F<sub>2</sub> on O-terminated TiN(111), with 1 ML O in the next-layer N sites and 1/3 of the O atoms capped by H (coverage 1.08 per nm², reacted: split into 2 × F (on Ti), 1 F-F bond opened) was studied in vdW-DF2 (remark: an idealized termination), where its shortest F(adsorbate)-Ti(surface) bond length equals 1.84 angstrom.
Within rev-vdW-DF2, atomic F adsorbed on Si/Ti-terminated C54-TiSi2(131) (axes a < b < c) is found to have a shortest adsorbate-to-substrate F–Ti bond distance of 1.79 angstrom.
Within r²SCAN+rVV10, HF* on rutile TiO<sub>2</sub>(110) chlorinated with 2.6 on-top and 2.6 bridging Cl per nm² (coverage 0.87 per nm², intact) is found to have a shortest F(adsorbate)-Ti(surface) bond length of 2.09 angstrom, a closest H···Cl hydrogen-bonding contact, adsorbate F-H as donor of 1.74 angstrom and a largest-magnitude change in F-H bond length on adsorption (signed) of 0.097 angstrom.